According to PET-OMat-S (machine-learned potential), TiTaSiGe (space group Pmn21) (remark: without LO-TO splitting) has a maximum zone-center phonon frequency (no LO-TO splitting) of 390 cm^-1.